DFT results

MoOCl₂(ads) → MoCl₂(ads) + O(ads) on hexagonal MoSi₂(10-11) (Si termination) by harmonic transition-state theory on rev-vdW-DF2 (remark: this method missed its lab check on barriers; a bond is so stretched that an adsorbate may be little more than its pieces) => log10 of the reverse rate coefficient in s⁻¹ per surface site at 300 °C, for unit coverages of the reacting species 4.7